ordered Ge$_{0.5}$Sn$_{0.5}$S$_{0.5}$Te$_{0.5}$ (P4/mmm) by LDA -> formation energy -0.15 eV per atom
ordered Sc$_{0.25}$Al$_{0.75}$N (P3m1) by SevenNet-0 (machine-learned potential) -> formation energy -1.45 eV per atom
ordered TiMoS$_{1.5}$Se$_{2.5}$ (P3m1) by PBE+D3(BJ) -> formation energy -0.94 eV per atom
WRuP$_2$I$_2$ (P-6m2) by PBE (remark: doubtful: it includes the strain energy of another functional's geometry) -> formation energy 0.37 eV per atom
δ-lithium aluminate by MACE-MPA-0+D3(BJ) (machine-learned potential) -> formation energy -2.94 eV per atom [observed: LiAlO2 (phase not stated): formation enthalpy = -3.083 eV/atom (298 K)]
La$_5$CrSn$_3$ (P6$_3$/mcm) by PBE -> formation energy -0.45 eV per atom
monoclinic AuCuPb4Sn4 (C2) by MACE-MPA-0 (machine-learned potential) -> formation energy 0.00 eV per atom
ordered In$_{0.25}$Ga$_{0.5}$Al$_{0.25}$Sb (Cm) by PET-MAD-S 1.6 (machine-learned potential) -> formation energy -0.22 eV per atom
Cu3Au-type ZnPt$_3$ by SCAN (remark: doubtful: it includes the strain energy of another functional's geometry) -> formation energy -0.40 eV per atom
Cd2GeSiO6 (R3) by LDA (remark: doubtful: it includes the strain energy of another functional's geometry) -> formation energy -2.01 eV per atom
TaNbCN (P4/mmm) by LDA -> formation energy -1.00 eV per atom
PtSb (P63/mmc), started as wurtzite by WC (remark: doubtful: it includes the strain energy of another functional's geometry) -> formation energy -0.13 eV per atom
InAlPAs (P3m1) by PBEsol -> formation energy -0.31 eV per atom
Mg2CdWTe6 (Pmmn) by PBEsol -> formation energy -0.08 eV per atom
TiSiC$_2$ (P3m1), ordered, space group P3m1, 25% unlike pairs by PET-OMat-S (machine-learned potential) -> formation energy -0.13 eV per atom
NaBaIn$_3$P$_4$ (P-43m) by PBE -> formation energy -0.25 eV per atom